First-principles data

At the r²SCAN level, an O atom (bonded to 1 In, 1 Ga and 1 Zn; 3.57 Å from the defect) at interstitial H (charge -1; as H on metal; nearest metals Zn at 1.7 Å, Zn at 1.7 Å, Ga at 3.3 Å, Zn at 3.5 Å and In at 3.7 Å) in amorphous InGaZnO4 of low density (5.53 g/cm³) (remark: such values missed their lab check; a learned potential made the glass; usually not the lowest form at this charge) shows a ¹⁷O quadrupolar coupling constant C_Q of 5.52 MHz and an EFG asymmetry parameter η of 0.32. At the r²SCAN+rVV10 level, the etch step (*Si)2(*SiH)SiH + NH3(g) → (*Si)(*SiH)SiH(NH2) + *SiH (NH3 breaking the Si-Si back bond) on H-terminated Si(100)-(2×1), one H per dimer atom (simulation cell with a 1.18 nm² cross-section parallel to the surface) shows a product-state length of the new Si-N bond of 1.71 angstrom and a product-state length of the new Si-H bond of 1.49 angstrom. At the r²SCAN level, an O atom (neighbours Ga at 1.91 Å (which has 5 O), In at 2.06 Å (5 O), In at 2.09 Å (5 O)) in amorphous In-Ga-Zn oxide (In:Ga:Zn = 2:1:1) (defect-free, quenched sample 1) (remark: not checked against measurements; a learned potential made the glass) shows an initial-state O 1s binding energy relative to the average for oxygen in the defect-free film of -0.04 eV. At the HSE06 on r²SCAN+rVV10 geometries level, tetragonal (P42/nmc) ZrO2 with Al on 6.25% of the cation sites, compensating vacancies on 1.56% of the O sites and uncompensated vacancies on 1.56% of the O sites (stress-free, one quasi-random Zr30Al2O62 cell) (remark: not checked against measurements) shows an E_HOMO − E_HOMO(polar Pca2_1 phase), anion-aligned of 0.14 eV and a lowest unoccupied level relative to that of the polar Pca21 phase, aligned at the anions of 0.11 eV.